Formula; Space group; Method; Remark; ΔH_mix relative to La4InSnGe4 (P4/m) and Ca4InSnGe4 (P4/m) [meV per atom]
SnInLa2Ca2Ge4; #10; HSE06; doubtful: it includes the strain energy of another functional's geometry; -17.07